Computed values

With a learned potential, which relaxed it where DFT didn't, we obtain for MnSbF8 (P-1, No. 2) a formation energy, as a learned potential alone relaxes it of -2.448 eV per atom.